DFT results

At the B3LYP-D4/C-PCM with no outer waters level, aqueous [Co(C7H4O3)(H2O)4] (octahedral, quartet, ligand bound by 1 carboxyl O and 1 phenolic O; ligand, in any protonation state: salicylate) shows a O-H bond length of the most positive H of 0.971 Å, a zero-point energy of 509.5 kJ/mol and a coordination number of Co of 6.